| Compound | Space group | System | Method | Remark | Result |
|---|---|---|---|---|---|
| In5GaSe4S2 | Cm | - | PBE+D3(BJ) | - | average volume per atom 28 A^3/atom |
| Ba1 Hf1 La2 O6 | - | slab model of the (001) surface, ~9 Å thick, indexed on the ordered crystal's axes | HSE06@PBE | - | EA 0.9 eV |
| Y2ZnSe4 | Fd-3m | - | PBEsol0 | - | calculated largest Eg near the Fermi energy 1.679 eV; calculated occupied-unoccupied gap 1.679 eV |
| VNiSi | F-43m | (110) surface, 9.6 Å film | AM05 | doubtful: it includes the strain energy of another functional's geometry | surface energy σ 2.3 J/m2 |
| GST-124 (GeSb2Te4) | - | neutral Te vacancy (V_{Te}) (next to 6 Sb) in a sheet, supercell size: 28 atoms | optB86b-vdW | doubtful | electron work function 4.5 eV |
| rhombohedral Ge1 Se1 Sn1 Te1(11-20) surface | R3m | 19.1 Å slab | DFT-PBE | - | EA 4.1 eV |
| rhombohedral Ag1 As1 I1 In1 | R3m | - | DFT-PBE | doubtful: it includes the strain energy of another functional's geometry | ΔEf -0.2 eV per atom |
| Ge2Sc2Se5 | P-3m1 | sheet, 1 layer | rev-vdW-DF2 | - | average nearest-neighbor distance 2.717 Å; z_max − z_min of the atomic positions 12.82 Å; a-axis lattice constant 3.912 Å |